Simulation summary

- Nb$_2$N (space group P$\bar{3}$1m), Hf impurity, chemical-potential range limited by precipitation of the pure elements or by vacancies forming spontaneously, without other compounds as competing phases: RPBE on r²SCAN geometries (remark: the same calculation in r2SCAN missed its lab check) equilibrium activation energy for diffusion by the Nb vacancy mechanism, relative to its most stable site (Nb-rich limit) 5.64 eV, Q (V_Nb mechanism, equilibrium, N-rich, from the most stable site) 4.43 eV
- NbN (space group P$\bar{6}$m2), Y impurity, chemical-potential range limited by precipitation of the pure elements or by vacancies forming spontaneously, without other compounds as competing phases: PBEsol on r²SCAN geometries (remark: the same calculation in r2SCAN missed its lab check) equilibrium activation energy for diffusion by the Nb vacancy mechanism, relative to its most stable site (Nb-rich limit) 6.13 eV, Q (V_Nb mechanism, equilibrium, N-rich, from the most stable site) 3.47 eV
- Nb4N3 (space group I4/mmm), dissolved Ta, rich limits set by the pure elements or spontaneous vacancies, ignoring other compounds: optB86b-vdW on r²SCAN geometries (remark: the same calculation in r2SCAN missed its lab check) equilibrium activation energy for diffusion by the Nb vacancy mechanism, relative to its most stable site (Nb-rich limit) 5.35 eV, Q (V_Nb mechanism, equilibrium, N-rich, from the most stable site) 3.34 eV